Calculated properties

Task: estimate the HSE03 result for Ag1 Au1 F8 Na2 (Fmmm, orthorhombic) (remark: doubtful: it includes the strain energy of another functional's geometry).
Answer: ΔH_mix relative to NaAgF4 (I4/mcm) and NaAuF4 (I4/mcm) 0.696 meV per atom